{"formula": "CH3CH2I(ad) → CH2CH2I(ad) + H(ad) on Cp/Ru(0001) (Cp precoverage 1.9 × 10¹⁴ cm⁻²)", "case": "1.59 nm² cell", "xc": "optB88-vdW//rev-vdW-DF2", "remark": "the same calculation in rev-vdW-DF2 missed its lab check on clean surfaces' barriers; any barrier to entering the layer is left out; the saddle is mainly another motion than the bond's breaking; a reactant or product has no intact minimum; further bonds break past the saddle", "apparent activation barrier, referenced to the gas-phase reactant [eV]": -1.12}
{"formula": "anatase TiO2 with 1 In for Ti and 1 F for O in 16 formula units", "case": "lowest arrangement found, stress-free, space group Pmm2, the ideal anatase cell's axes a ≤ b", "xc": "LDA", "remark": "not checked against measurements", "lattice parameter a [angstrom]": 3.753, "unit-cell dimension b [angstrom]": 3.753, "c-axis length [angstrom]": 9.633, "V/f.u. [Å3]": 33.91}
{"formula": "chlorinated monoclinic HfO2(-111), with 9.2 Cl per nm²", "case": "reaction Hf(CF3COO)2* + 2 Cl* → Hf vacancy + HfCl2(CF3COO)2(g) at a top Hf atom (originally bonded to 4 O and 3 Cl), 1.31 nm² cell", "xc": "ωB97M-V//r2SCAN+rVV10", "remark": "not checked against measurements; includes the strain of a crowded layer; may include a rearrangement of the surface", "desorption energy of the volatile etch product [eV]": 3.04}
{"formula": "reaction of SnCl2 with Si2Cl6 to form Sn(SiCl3)Cl and SiCl4 in the gas phase", "xc": "PW6B95-D3(BJ)//ωB97X-D3(BJ)", "remark": "not checked against measurements", "heat of reaction ΔH at 298 K [kJ/mol]": 36.1}
{"formula": "the gas-phase reaction InMeCl2 → InMeCl + Cl", "xc": "a collision-limit estimate on PBE0-D3(BJ)", "remark": "not checked against measurements", "log10 of an upper bound on the high-pressure rate constant in s⁻¹ at 200 °C": -25.0, "log10 of an upper bound on the high-pressure rate constant in s⁻¹ at 300 °C": -17.7, "log10 of an upper bound on the high-pressure rate constant in s⁻¹ at 400 °C": -12.5}
{"formula": "β-Ga2O3, clean (010) surface", "case": "ordered monolayer of the phosphonic acid C12H27O3P (R-PO(OH)2 → RPO3H* + H*, R = dodecyl, H* on a surface anion), 1.46 molecules per nm², 1 per cell", "xc": "optB88-vdW on rev-vdW-DF2 geometries", "remark": "not checked against measurements; the uncoated surface has a lower, rebuilt form; protons moved, so the layer isn't quite the equation's product", "reaction energy per molecule relative to the uncoated surface and gas-phase molecules (negative = favorable) [eV]": -5.53}
{"formula": "substitutional S on an Si site at the coincidence interface between tetragonal MoSi2(110) and Ru(0001)", "case": "one solute atom per 1.24 nm², matched at 7:19 surface cells, rotated by 4.2°, Ru strained by 1.6% and 1.3%", "xc": "r2SCAN", "remark": "this method missed its lab check; an idealized interface, with no sites tried inside the Ru; the conductor would break within itself first", "Rice-Wang embrittlement energy per solute atom, signed negative for embrittlers and positive for cohesion enhancers, solute ending up on the Ru fracture surface [eV]": -2.14, "ΔW_sep per unit area, solute staying with the Ru slab on separation [J m-2]": -0.28}
{"formula": "a-InGaZnO (In:Ga:Zn = 1:3:2)", "case": "O atom (bonded to 1 In, 1 Ga and 1 Zn; 3.64 Å from the defect) at an O vacancy (charge +2; the missing O was bonded to 2 In and 1 Ga; nearest metals In at 2.2 Å, Ga at 2.8 Å, In at 3.0 Å, Zn at 3.2 Å and Ga at 3.3 Å)", "xc": "LAK on r2SCAN geometries", "remark": "such values missed their lab check; a learned potential made the glass", "electric quadrupole coupling constant C_Q of the O-17 nucleus [MHz]": 4.10}
{"formula": "wurtzite BeO", "sg": "P63mc", "case": "Zn migration by the vacancy mechanism, path: the lowest for long-range travel within one plane, on Be's site, paired with a vacancy of Be, charge -2", "xc": "HSE06", "remark": "a rival form or path lies close; not checked against measurements", "ΔV_m (> 0 if the migration barrier rises under compression) [Å3]": -0.2, "slope of migration energy vs. tensile biaxial strain in the (001) plane [meV/%]": -7, "min. dE_m/dε over orientations (uniaxial stress ∥ [100], tensile ε > 0) [meV/%]": -46, "(∂E_m/∂ε)_max over orientations, uniaxial stress along [100], tension positive [meV/%]": 65}
{"formula": "alpha-aluminum(III) oxide", "case": "germanium–hafnium complex (Ge_Al–Hf_Al), charge -1, spin 1/2, about C3 symmetry, nucleus: Hf with 6 O at 2.00 to 2.17 Å, part of the defect, 2.7 Å from the atom with the most spin", "xc": "HSE06", "remark": "the isotropic part lacks core polarization", "principal component of A(¹⁷⁷Hf) with the smallest absolute value [MHz]": 67.1, "¹⁷⁷Hf A-tensor eigenvalue of intermediate magnitude [MHz]": 67.1, "¹⁷⁷Hf principal hyperfine coupling constant (largest in magnitude) [MHz]": 82.9}
{"formula": "reactant complex of the gas-phase ligand exchange TaI5 + Al(N(CH3)2)3 → Ta(N(CH3)2)I4 + Al(N(CH3)2)2I", "case": "singlet", "xc": "PBE0-D3(BJ)//ωB97X-D3(BJ)", "remark": "not checked against measurements", "enthalpy at 298 K with respect to the infinitely separated reactants [kJ/mol]": -37.1}
{"formula": "amorphous indium zinc oxide with an atomic In:Zn ratio of 1:2", "case": "O atom (neighbours Zn at 1.83 Å (which has 3 O), Zn at 2.07 Å (4 O), Zn at 2.08 Å (4 O), Zn at 2.09 Å (4 O); 2.38 Å from the defect) at an O vacancy (charge +2; the missing O was bonded to 1 In and 3 Zn; nearest metals Zn at 2.1 Å, Zn at 2.3 Å, In at 2.6 Å, Zn at 2.9 Å and Zn at 2.9 Å), 1 eV broadening, energy scale calibrated to ZnO's measured peak", "xc": "LAK with a full core hole on r2SCAN geometries", "remark": "not checked against measurements; a learned potential made the glass", "maximum cross-section σ_max of the 1st of 4 O K-edge absorption peaks [Mb]": 0.84, "O K-edge XANES peak height (absolute cross section, 2nd of 4 peaks) [Mb]": 0.85, "photoabsorption cross-section σ at the 3rd of 4 O K-edge peaks [Mb]": 0.71, "O K-edge NEXAFS peak height (absolute cross section, 4th of 4 peaks) [Mb]": 0.52}
{"formula": "α-quartz germanium(IV) oxide", "sg": "P3121", "case": "aluminum–silicon complex (Al_Ge–Si_Ge), charge 0, spin 1/2, about C1 symmetry, nucleus: O with 1 Ge at 1.82 Å and 1 Al at 1.87 Å, with the most spin", "xc": "HSE06", "remark": "HSE06, which gave the structure, may spread the hole too far", "¹⁷O isotropic hyperfine coupling constant [MHz]": -47.1, "anisotropic ¹⁷O hyperfine coupling constant b (A∥ = a + 2b) [MHz]": -122, "nuclear quadrupole coupling constant of ¹⁷O [MHz]": -12.3, "quadrupolar asymmetry parameter η_Q": 0.80, "spin density integrated over the atom's Voronoi cell [electrons]": 0.814, "integrated s spin density inside the atomic PAW sphere [electrons]": 0.012}
{"formula": "HfZrO4", "sg": "Pc", "case": "Al on Hf's site next to N on O's site, polar orthorhombic phase, Hf and Zr in alternate (001) planes, charge +3, spin 1/2, on the O site with 2 Hf and 1 Zr at a mean 2.11 Å, about C1 symmetry, nucleus: O with 1 N at 1.32 Å, 1 Hf at 2.16 Å and 1 Zr at 2.54 Å, 1.32 Å from the atom with the most spin", "xc": "r2SCAN on HSE06 geometries", "remark": "in a test radical the isotropic part was over 25% off the all-electron value", "¹⁷O isotropic hyperfine coupling constant [MHz]": -33.5, "anisotropic ¹⁷O hyperfine coupling constant b (A∥ = a + 2b) [MHz]": -40.5}
{"formula": "hexagonal tantalum(III) nitride", "sg": "P-6m2", "case": "S bound to the N vacancy, S next to 6 Ta and 8 N, including the vacancy's formation, S taken from H2S with release of H2, removed N referred to the pure element", "xc": "PBEsol on rescaled r2SCAN geometries", "remark": "not checked against measurements", "dissolution energy neglecting zero-point vibrations [eV]": 2.98, "impurity solution energy after r2SCAN zero-point correction [eV]": 2.94}
{"formula": "(0001) surface of β-Si3N4 with NH2 and NH coverages of 6.0 and 6.0 nm⁻²", "case": "C atom (in a molecule with no bond to the surface; bonded to 3 H and C; one of 6 alike) of intact adsorbed W(NtBu)2(NMe2)2, coverage 0.67 per nm²", "xc": "r2SCAN ΔSCF on r2SCAN+rVV10 geometries", "remark": "not checked against measurements", "core-level C 1s binding-energy shift (relative to C bonded to 3 H and C in gaseous W(NtBu)2(NMe2)2) [eV]": -0.77, "initial-state part of the C 1s shift (relative to C bonded to 3 H and C in gaseous W(NtBu)2(NMe2)2) [eV]": -0.09, "final-state (screening) part of the C 1s shift (relative to C bonded to 3 H and C in gaseous W(NtBu)2(NMe2)2) [eV]": -0.68}